Calculated properties

Formula & Symmetry & Case & Theory & Remark & Result \\
\hline
Al$_{2}$Ru$_{3}$Si & P2/m, #10 & - & PBEsol & - & DOS near E$_{F}$ (about ±0.4 eV) 0.555 states/eV per atom \\
ZrCo2BSi & I4mm & Pd substituting for Co, 1 in 10 & r2SCAN & - & DOS near E$_{F}$ (about ±0.4 eV) 0.466 states/eV per atom \\
IrMnTi$_{4}$ & - & (110)-oriented slab, about 8 Å thick, with Cu for the outermost Ir & r2SCAN & - & WF 4.24 eV \\
Mo$_{3}$Ta$_{2}$ & P4/mmm, #123 & (110) surface, 9.0 Å film & TASK & doubtful & DOS near E$_{F}$ (about ±0.2 eV) 0.592 states/eV per atom \\
rutile RuO$_{2}$ & - & Se$_\text{O}$, 1 in 16 & r²SCAN+D3(BJ)-ATM & - & DOS near E$_{F}$ (about ±0.4 eV) 0.585 states/eV per atom \\
Sn$_{3}$Pb$_{3}$S$_{2}$Se$_{4}$ & P-3m1, #164 & (10-10) surface, 10.9 Å film & HISS & - & E$_{vac}$ − E$_{VBM}$ 4.97 eV \\
VY$_{2}$PO$_{8}$ & I-4m2, #119 & Sb$_\text{P}$, 1 in 4 & r²SCAN+D3(BJ) & - & substitutional energy 5.24 eV \\
Mg2Pd3Sn2 & R3m & neutral Sn vacancy (11-fold site), 28-atom cell, from the pure elements & PBEsol & - & formation enthalpy 2.22 eV \\
NbTaTi$_{2}$C$_{4}$ & Pmm2, #25 & - & mBEEF & - & DOS near E$_{F}$ (about ±0.4 eV) 0.297 states/eV per atom \\
Pd$_{6}$ScLa & P4/mmm, #123 & Va$_\text{La}^{0}$, 32-atom cell & rVV10 & - & DOS near E$_{F}$ (about ±0.4 eV) 0.691 states/eV per atom \\
Al$_{5}$Rh$_{4}$Ru & P4/mmm, #123 & Pd$_\text{Ru}$, 1 in 4 & SOGGA11 & - & DOS near E$_{F}$ (about ±0.4 eV) 0.239 states/eV per atom \\
W$_{5}$Ta$_{7}$ & Cmmm, #65 & Ti$_\text{W}$ (next to 7 Ta and 7 W), 1 in 10 & HSE06 & - & DOS near E$_{F}$ (about ±0.4 eV) 0.750 states/eV per atom \\
AgCuS6 & C2/m & - & HSE06+D3(BJ) & - & DOS near E$_{F}$ (about ±0.2 eV) 0.266 states/eV per atom \\
RhTi$_{2}$ & I4/mmm, #139 & (001) surface, 14.5 Å film & r2SCAN & - & mean nearest-neighbor separation 2.646 Å; distance between the top and bottom atomic planes of the slab 12.84 Å; shortest nearest-neighbor distance 2.581 Å \\
CaO$_{4}$Cl$_{2}$ & Ccce, #68 & - & HISS & doubtful & hole conductivity effective mass (directional harmonic mean) 3.221 m₀ \\
W$_{5}$Ta$_{2}$Ti & I4/mmm, #139 & Va$_\text{W}^{0}$ (next to 8 W), 32-atom cell & PBEsol & - & DOS near E$_{F}$ (about ±0.4 eV) 0.868 states/eV per atom \\